Simulation summary

| compound | space group | theory | Ω(¹³C) [ppm] |
|---|---|---|---|
| hydrogen hexacyanocobaltate(III) | P$\bar{3}$1m | an NMR calculation (GIPAW in r2SCAN-L) | 357.9 |